ordered Cd0.8Hg0.2S0.8Te0.2 in Imm2, no. 44, (100)-oriented surface, 6.4 Å film / HSE06 / average distance from each atom to its closest neighbor: 2.528 angstrom / distance between the top and bottom atomic planes of the slab: 5.017 angstrom / separation of the closest pair of atoms: 2.474 angstrom